Calculated properties

ZrBi2 (1 3 0) in Pnnm
functional: r2SCAN meta-GGA
specific surface energy: 0.8 J/m2

LiPbInO4 (1 1 0) in P4_322
functional: r²SCAN+rVV10
specific surface energy: 1.1 J/m2

La2Sb (1 0 0) in I4/mmm
functional: r2SCAN meta-GGA
specific surface energy: 0.8 J/m2

Cu3GeSe4 (1 0 2) in I-42m
functional: r2SCAN meta-GGA
specific surface energy: 0.5 J/m2

double perovskite barium indium tantalate (3 1 1)
functional: r2SCAN meta-GGA
specific surface energy: 1.3 J/m2

Zr5Ge3 (0001) in P6_3/mcm
functional: r2SCAN meta-GGA
specific surface energy: 1.8 J/m2

rhombohedral sodium niobium oxide (11-20) in R3c
functional: r2SCAN meta-GGA
specific surface energy: 1.1 J/m2

TaVC (01-13) in P3m1
functional: r2SCAN meta-GGA
specific surface energy: 3.0 J/m2

Pt3Ge2 in Pnma, (201) surface
functional: r2SCAN meta-GGA
specific surface energy: 1.2 J/m2

MgBeSi2P4 (1 0 2) in I-4
functional: r2SCAN meta-GGA
specific surface energy: 1.0 J/m2

Ca7Zn24GeO32 (1 -1 0) in P1
functional: r2SCAN meta-GGA
remark: may be polar
specific surface energy: 0.8 J/m2

pyrochlore terbium stannate (3 3 1)
functional: r2SCAN meta-GGA
remark: may be polar
specific surface energy: 1.6 J/m2

RbBS2 (10-11) in R-3c
functional: r2SCAN meta-GGA
specific surface energy: 0.2 J/m2

Zr4CuGe (1 0 0) in P4/mcc
functional: r2SCAN meta-GGA
specific surface energy: 2.0 J/m2

Tm4Ir7Ge6 (1 0 0) in Im-3m
functional: r2SCAN meta-GGA
specific surface energy: 2.0 J/m2

Mn3Ru2Si3 in P63/mcm, (11-22) surface
functional: r2SCAN meta-GGA
specific surface energy: 1.4 J/m2